DFT results

[DFT-r2SCAN] C10HgMn2O10 (P-1), at 4.5 GPa: hole eff. mass (directional harmonic avg.) = 2.726 m_e